DFT results

W₂AlN (space group P6₃/mmc), neutral Vac_Al, supercell size: 32 atoms | PBEsol | mean radial displacement of the defect's first coordination shell (positive outward) 0.000 Å | maximum host-atom displacement 0.027 Å
Ge₄Si (space group C2/m), neutral Vac_Ge (site 4 of 4), supercell size: 30 atoms | PBEsol | mean radial displacement of the defect's first coordination shell (positive outward) -0.372 Å | maximum host-atom displacement 0.453 Å